Simulation summary

According to r²SCAN + T-matrix and Boltzmann transport, Al on C's site in 4H-SiC (P63mc) (4H polytype, hexagonal (h) C site, charge +1, 2 unpaired electrons, no free-carrier scattering, 1e20 defects/cm³) (remark: this method missed its lab check on dopants that give free carriers; leaves out scattering by the defect's spin or reorientation) has a mode-averaged phonon scattering rate at 2 THz due solely to defect-induced mass disorder of 0.021 ns⁻¹, a mode-averaged phonon scattering rate at 3 THz due solely to defect-induced mass disorder of 0.11 ns⁻¹, a mode-averaged phonon scattering rate at 4 THz due solely to defect-induced mass disorder of 0.38 ns⁻¹, a mode-averaged phonon scattering rate at 6 THz due solely to defect-induced mass disorder of 2.5 ns⁻¹, a mode-averaged phonon scattering rate at 8 THz due solely to defect-induced mass disorder of 15 ns⁻¹ and a mode-averaged phonon scattering rate at 12 THz due solely to defect-induced mass disorder of 11 ns⁻¹.
At the PBEsol (partly with r²SCAN force constants) + T-matrix and Boltzmann transport level, a nitrogen dopant on an oxygen site in monoclinic Ga$_2$O$_3$ (3-fold O site (2 tetrahedral Ga neighbors), q = 0, 1 unpaired e⁻, defect density 1e20 cm^-3) (remark: the same calculation in r2SCAN missed its lab check; leaves out scattering by the defect's spin or reorientation) shows a mode-averaged phonon scattering rate at 1.5 THz due solely to defect-induced mass disorder of 0.00033 ns⁻¹, a mode-averaged phonon scattering rate at 2 THz due solely to defect-induced mass disorder of 0.0012 ns⁻¹, a mode-averaged phonon scattering rate at 3 THz due solely to defect-induced mass disorder of 0.0074 ns⁻¹, a mode-averaged phonon scattering rate at 4 THz due solely to defect-induced mass disorder of 0.021 ns⁻¹ and a mode-averaged phonon scattering rate at 6 THz due solely to defect-induced mass disorder of 1.5 ns⁻¹.